| Compound | Symmetry | Case | Functional | Remark | Result |
|---|---|---|---|---|---|
| O vacancy decorated with 2 H atoms near the amorphous Al2O3/amorphous InGaZnO4 interface | - | 2.0 Å from interface 1 on the amorphous Al2O3 side | DFT-r2SCAN | one site in one model; a lower structure may be missing; the passivant doesn't stay bonded at the defect; includes a wider rearrangement of the stack; an unsure charge correction; its depth differs with its charge; not checked against measurements | binding energy (positive if bound) relative to 2 separate atoms of interstitial H 5.2 Å into the amorphous Al2O3, Fermi level at the VBM of amorphous InGaZnO4 -0.11 eV; BE (positive if bound) vs. 2 separate interstitial H 5.2 Å into a-Al2O3, E_F at the a-InGaZnO4 gap centre -0.11 eV; E_b (positive = bound) vs. 2 isolated interstitial H atoms 5.2 Å into a-Al2O3, E_F at the CBM of a-InGaZnO4 -0.11 eV |
| (111) orthorhombic ZrSi2 surface | No. 63 | outer planes as cut: Si/Si2/Si/Zr at depths of 0.0/0.8/1.6/1.7 Å, axes: 3.7 × 14.8 × 3.7 Å | rev-vdW-DF2 | not checked against measurements | specific surface energy (at mid-range chemical potentials) 2.10 J m⁻²; specific surface energy (Si-poor limit) 2.14 J m⁻²; specific surface energy (Si-rich limit) 2.06 J m⁻² |
| AlCl3 adsorbed on fluorinated rutile GeO2(110), with 5.6 terminal F and 5.6 bridging F per nm² | - | coverage 0.93 per nm², reacted: split into AlFCl2 (with F from the surface, on F) and Cl (on Ge), 1 Al-Cl bond opened | HSE06-D3//r²SCAN+rVV10 | not checked against measurements; depends on the slab's thickness; counts from the monomer, though the vapour can be largely dimers; other products may be lower | reactive adsorption energy from the gas (negative if exothermic) -1.10 eV |
| stack of amorphous HfO2 and amorphous SiO2 between TiN(001) electrodes with 1.7 more O per nm² | - | interface 2 (with the amorphous SiO2) | DFT-HSE06 | one small model of the interface; this method failed its lab check | n-type Schottky barrier height (metal Fermi level to oxide CBM) 3.00 eV |
| single O atom inserted into amorphous Ir45Ta55 | - | in one cell, at the most stable site, with nearby atoms Ta 2.10, Ta 2.12, Ta 2.12, Ta 2.29, Ta 2.34 Å away | DFT-r2SCAN | a learned potential made the glass | partial charge on oxygen from Bader analysis -1.33 e; approximate partial volume of O 2.9 Å^3; maximum host-atom displacement d_max (found for iridium) 0.22 Å |
| rock-salt AlN co-doped with 6.25 at.% Zn and 2.08 at.% Mo (cation basis) | - | zero external stress, random alloy modelled by one Al44Zn3MoN48 SQS | r²SCAN+rVV10 | - | ECN(N) 5.9; average bond distance of N to its bonded neighbors 2.027 Å |
| gas-phase ion-pair formation e⁻ + LaCl2(OMe) → LaCl(OMe)⁺ + Cl⁻ + e⁻ | - | - | ωB97M-V//ωB97X-D3(BJ) | not checked against measurements | reaction threshold energy from thermochemistry at 0 K 7.05 eV |
| the reaction Ru(C6H6)(chd)* → Ru(cyclo[CCHCHCHCHCH])(chd)* + H* on Ru(0001) precovered with 1.3 chd per nm² | - | 1.59 nm² cell, chd: 1,3-cyclohexadiene | harmonic transition-state theory on rev-vdW-DF2 | this method missed its lab check on clean surfaces' barriers; the search may have missed a lower arrangement of the layer; any barrier to entering the layer is left out; may be too fast, as any rise to the separated fragments isn't counted | log10(reaction probability per collision from the gas) at 300 °C, site blocking by the layer ignored 0.0 |
| InGaZnO4 (amorphous, quench rate = 3 K/ps) | - | O atom (bonded to 4 Zn; 3.95 Å from the defect) at an O vacancy (charge +2; the missing O was bonded to 2 In, 1 Ga and 1 Zn; nearest metals In at 2.0 Å, Zn at 2.1 Å, Ga at 2.3 Å, In at 2.8 Å and In at 2.8 Å) | DFT-r2SCAN | such values missed their lab check; a learned potential made the glass; includes a lasting rearrangement of the glass | C_Q (e²qQ/h) of ¹⁷O 1.44 MHz; η_Q 0.85 |
| bare (100)-oriented TiN surface | - | ordered monolayer of the thiol C11H24S (R-SH → RS* + ½ H2, R = undecyl), grafting density 3.2 molecules/nm², 2 per simulation cell | r²SCAN+rVV10 on rev-vdW-DF2 geometries | this kind of calculation missed its lab check; such changes were mostly too negative | work function difference (coated minus uncoated) 0.91 eV |
| YMgTl | P-62m | r2SCAN structure | DFT-r2SCAN | - | specific Sharvin conductance, (0001) plane 0.0885 ×10¹⁵ S/m²; specific Sharvin conductance, (10-10) plane 0.0444 ×10¹⁵ S/m²; specific Sharvin conductance, (11-20) plane 0.0438 ×10¹⁵ S/m²; specific Sharvin conductance, (10-11) plane 0.0788 ×10¹⁵ S/m² |
| aluminum adatom on free-standing single-layer 1T-ZrSe2 | - | - | rev-vdW-DF2 | a shallow level, mostly set by the cell's size; depends on the cell's size; such values missed their lab check | (0/+) thermodynamic transition level above the valence band edge 0.29 eV; (0/+) thermodynamic transition level below the conduction band edge 0.17 eV; vacuum-referenced (+1/0) charge transition level -5.47 eV |
| isolated Rb⁰–Xe⁰ atom pair | - | head-on approach along the lowest potential curve found, at the stated c.m. energy | scalar-relativistic PBE0 | not checked against measurements | classical turning point at 1 eV 2.824 Å; classical turning point at 3 eV 2.463 Å; classical turning point at 10 eV 2.061 Å; classical turning point at 30 eV 1.685 Å; classical turning point at 100 eV 1.286 Å; classical turning point at 300 eV 0.969 Å |
| solid Ti(C9H18N2O)2 (C9H18N2O has SMILES CC1(C)C[N-]CCOCC[N-]C1) | - | molecular solid, space group: P21/c, formula units per primitive cell: 4, packing: hypothetical, from the Zr analog | rev-vdW-DF2 | this method missed its lab check on differences between like compounds; this functional's sublimation energies depend on the pseudopotentials | energy of sublimation in the static-lattice approximation 136.0 kJ mol⁻¹; ΔH_sub(298 K) estimated as ΔE_static − 2RT 131.1 kJ mol⁻¹; cohesive energy of the crystal relative to unrelaxed molecules 140.6 kJ mol⁻¹; negative of the intramolecular strain energy in the crystal -4.6 kJ mol⁻¹ |
| the gas-phase reaction Ge(NEt2)4 + HF → GeF(NEt2)3 + HNEt2 | - | - | PBE0-D3(BJ) | - | modulus of the imaginary harmonic frequency of the transition structure 143 1/cm; R_TS(F-H) for bond breaking 1.441 Å; R_TS(Ge-N) for bond breaking 2.017 Å; N···H separation in the TS structure for the nascent bond 1.070 Å; Ge···F separation in the TS structure for the nascent bond 2.334 Å |
| bare (110)-oriented tungsten surface | - | surface W atom (bonded to 10 W, and to 3 C of the adsorbate; 0.1 Å above the adsorbate-free surface's top heavy atom) beside reacted hexafluorobutadiene (split into 3 × F (on W) and C4F3 (on W)), adsorption density 0.88 nm⁻² | r²SCAN ΔSCF on r²SCAN+rVV10 geometries | its lab check passed, but had no case like this; other products may be lower | W 4f7/2 BE (vs. E_F, one-point calibration to experiment) 31.41 eV; W 4f7/2 core-level shift with respect to the substrate line 0.01 eV; W 4f7/2 XPS shift due to initial-state effects, measured from the substrate's own peak 0.10 eV; final-state contribution to the W 4f7/2 core-level shift relative to the substrate peak -0.09 eV |